Simulation summary

Within r2SCAN+rVV10, CaPtF6(01-12) [R-3] with a Ta5N6(0001) [P63/mcm] overlayer is found to have a minimum interfacial distance of 1.99 Å and an interface dipole Δ of -1.62 eV.